{"compound": "orthorhombic Al₃PAs₂", "space_group": "Imm2", "system": "+2% uniaxial strain along [100]", "method": "PBE", "d_max from As to its first coordination shell [Å]": 2.485, "mean lateral strain ε_lat [%]": -0.494}
{"compound": "orthorhombic ordered AlP₀.₂₅As₀.₇₅", "space_group": "Pmm2", "system": "+1% biaxial strain in the (001) plane", "method": "PBEsol", "d_max from As to its first coordination shell [Å]": 2.474, "lattice strain perpendicular to the (001) planes [%]": -1.037}
{"compound": "monoclinic In₆P₅As", "space_group": "Cm", "system": "+1% uniaxial strain along [001]", "method": "PBEsol", "d_max from As to its first coordination shell [Å]": 2.620, "mean lateral strain ε_lat [%]": -0.280}
{"compound": "monoclinic Al₂In₄N₄AsP", "space_group": "Cm", "system": "+1% uniaxial strain along [010]", "method": "r²SCAN", "d_max from As to its first coordination shell [Å]": 2.573, "mean lateral strain ε_lat [%]": -0.295}
{"compound": "monoclinic Ga₇InP₅As₃", "space_group": "Cm", "system": "+2% uniaxial strain along [010]", "method": "PBE", "d_max from As to its first coordination shell [Å]": 2.507, "mean lateral strain ε_lat [%]": -0.438}
{"compound": "orthorhombic AlInAsSb", "space_group": "Pmm2", "system": "-1.2% biaxial strain in the (001) plane", "method": "PBE", "d_max from As to its first coordination shell [Å]": 2.676, "lattice strain perpendicular to the (001) planes [%]": 1.200}
{"compound": "orthorhombic In₃NAs₂", "space_group": "Imm2", "system": "+2% biaxial strain in the (001) plane", "method": "PBEsol", "d_max from As to its first coordination shell [Å]": 2.663, "lattice strain perpendicular to the (001) planes [%]": -2.651}
{"compound": "monoclinic In₄P₂AsSb", "space_group": "Pm", "system": "-0.75% uniaxial strain along [001]", "method": "r²SCAN", "d_max from As to its first coordination shell [Å]": 2.689, "mean lateral strain ε_lat [%]": 0.209}
{"compound": "orthorhombic GaAl₃Sb₂As₂", "space_group": "Fmm2", "system": "+1.6% biaxial strain in the (001) plane", "method": "PBE", "d_max from As to its first coordination shell [Å]": 2.565, "lattice strain perpendicular to the (001) planes [%]": -1.481}
{"compound": "Sn4AsF4Cl", "space_group": "Cm", "system": "at 6 GPa", "method": "rev-vdW-DF2", "d_max from As to its first coordination shell [Å]": 2.741, "ΔV/V [%]": -15.54}
{"compound": "monoclinic ordered GaP₀.₂₅As₀.₇₅", "space_group": "Pc", "system": "+2% biaxial strain in the (010) plane", "method": "PBEsol", "d_max from As to its first coordination shell [Å]": 2.495, "lattice strain perpendicular to the (010) planes [%]": -0.991}
{"compound": "monoclinic NbTa₃As₃P", "space_group": "C2", "system": "+2.4% biaxial strain in the (001) plane", "method": "PBE", "d_max from As to its first coordination shell [Å]": 2.715, "lattice strain perpendicular to the (001) planes [%]": -0.955}
{"compound": "monoclinic AlGaIn₂P₂As₂", "space_group": "Pm", "system": "+2.4% biaxial strain in the (010) plane", "method": "PBE", "d_max from As to its first coordination shell [Å]": 2.713, "lattice strain perpendicular to the (010) planes [%]": -1.328}
{"compound": "monoclinic ordered InP₀.₂As₀.₈", "space_group": "Cm", "system": "-4.5% biaxial strain in the (001) plane", "method": "r²SCAN", "d_max from As to its first coordination shell [Å]": 2.628, "lattice strain perpendicular to the (001) planes [%]": 4.197}
{"compound": "monoclinic AsB₃O₆", "space_group": "C2", "system": "+2% uniaxial strain along [001]", "method": "r²SCAN", "d_max from As to its first coordination shell [Å]": 1.768, "mean lateral strain ε_lat [%]": -0.037}
{"compound": "orthorhombic SnZnPAs", "space_group": "I2₁2₁2₁", "system": "+2% biaxial strain in the (001) plane", "method": "PBE", "d_max from As to its first coordination shell [Å]": 2.650, "lattice strain perpendicular to the (001) planes [%]": -1.899}